Simulation summary

## (0001)-oriented Bi2Ti6N surface (P-3m1, No. 164), 4.8 Å thick
HSE results
calculated E_gap: 0.00 eV